Simulation summary

Task: estimate the HSE result for the V_O + 2H defect close to the HfSiO4/Si(001) interface (a-HfSiO4 region, 0.4 Å from interface 1 (top face of Si(001) facing HfSiO4)) (remark: one site in one model; one charge is only metastable; the passivant doesn't stay bonded at the defect; this method missed its lab check).
Answer: thermodynamic transition level ε(+1/0) relative to the Si valence band maximum -0.22 eV